initially bare amorphous HfO2, then modified (added HBr: 7.5 per nm²), recoil ejection of HfBr3 from the surface, kick along the outward normal to the group HfBr3 as a whole, which has 2 Hf-Br and 1 Hf-O bonds to the surface and whose Hf lies 1.29 Å below the highest atom, 1.19 nm² cell at 0 K / RPBE on r2SCAN geometries (remark: not checked against measurements; a learned potential made the glass) / frozen-atom removal energy (to take neutral HfBr3 far away with every atom frozen): 5.59 eV
Si0.5Ge0.5(100)-(2×1), with one H on each dimer atom, then modified (H replaced by Cl: 3.3 per nm²), recoil ejection of SiCl from the surface, kick along the outward normal to the group SiCl as a whole, which has 2 Si-Si and 1 Si-Ge bonds to the surface and whose Si lies 2.00 Å below the highest atom, 1.22 nm² cell at 0 K / RPBE on r2SCAN geometries (remark: not checked against measurements) / frozen-atom removal energy (to take neutral SiCl far away with every atom frozen): 5.44 eV
initially bare Si(100), with buckled dimers (p(2×2)), then modified (added Br: 3.4 per nm²), recoil ejection of SiBr from the surface, kick along the outward normal to the group SiBr as a whole, which has 3 Si-Si bonds to the surface and whose Si lies 2.08 Å below the highest atom, 1.18 nm² cell at 0 K / r2SCAN (remark: this method missed its lab check on differences between elements' cohesive energies) / frozen-atom removal energy (to take neutral SiBr far away with every atom frozen): 6.13 eV